Calculations on ordered Mg₀.₂₅Cd₀.₂₅Hg₀.₅Te (R3m) with DFT-PBEsol yield a softest optical mode frequency at q = 0 (negative if unstable) of 19.06 1/cm.
With PET-OMAD-S (machine-learned potential), we obtain for Au₂Ag₃Cu₂ (Cmmm) a softest optical mode frequency at q = 0 (negative if unstable) of 40.50 1/cm.
With DFT-PBEsol, we obtain for La2PtAs2 (P63/mmc) a softest optical mode frequency at q = 0 (negative if unstable) of -39.15 1/cm.
With DFT-PBEsol, we obtain for Rb₂RuCl₅Br (I4mm) a softest optical mode frequency at q = 0 (negative if unstable) of 39.80 1/cm.
Calculations on Zr₂Mo₃Ge₄ (P2₁/c) with DFT-PBEsol yield a softest optical mode frequency at q = 0 (negative if unstable) of 80.62 1/cm.
With DFT-PBEsol, we obtain for Ca₃Au₄Ge₂ (C2/m) a softest optical mode frequency at q = 0 (negative if unstable) of 39.46 1/cm.
Calculations on CaLaIrCu (Amm2) with PET-OMat-S (machine-learned potential) yield a softest optical mode frequency at q = 0 (negative if unstable) of 79.43 1/cm.
Calculations on ordered Ba₀.₈Ca₀.₂F₂ (I4/m) with PET-MAD-S 1.6 (machine-learned potential) yield a softest optical mode frequency at q = 0 (negative if unstable) of 88.98 1/cm.
Calculations on ordered AlAs₀.₆Sb₀.₄ (Imm2) with DFT-PBEsol yield a softest optical mode frequency at q = 0 (negative if unstable) of 54.97 1/cm.
Calculations on Ti₂CrRh (P4/mmm) with PET-OMat-S (machine-learned potential) yield a softest optical mode frequency at q = 0 (negative if unstable) of 157.3 1/cm.
Calculations on VMo2 (P21/m) with DFT-PBEsol yield a softest optical mode frequency at q = 0 (negative if unstable) of 144.2 1/cm.
Calculations on InGa5Se5S (Cm) with PET-MAD-S 1.6+D3(BJ) (machine-learned potential) yield a softest optical mode frequency at q = 0 (negative if unstable) of 53.97 1/cm.
Calculations on LiTlZnSe2 (C2/m) with DFT-PBEsol yield a softest optical mode frequency at q = 0 (negative if unstable) of 30.64 1/cm.
With DFT-PBEsol, we obtain for Mg₅Ga₄Al₄ (I4/m) a softest optical mode frequency at q = 0 (negative if unstable) of 69.58 1/cm.
With MACE-MPA-0 (machine-learned potential), we obtain for Zr₃Rh₂PdAl₃ (P-62m) a softest optical mode frequency at q = 0 (negative if unstable) of 99.68 1/cm.
Calculations on Hf₂RuPdBi₂ (I-42d) with PET-OMat-S (machine-learned potential) yield a softest optical mode frequency at q = 0 (negative if unstable) of 70.36 1/cm.